First-principles data

## CH adsorbed on Ru(0001) precovered with 7.9 F per nm², 1.02 nm² cell
RPBE//rev-vdW-DF2 results
remark: the same calculation in rev-vdW-DF2 missed its lab check on clean surfaces
formation energy ΔE_f with respect to gaseous CH₄ and H₂: 1.06 eV
adsorption energy difference from the bare surface (positive if weaker): 0.19 eV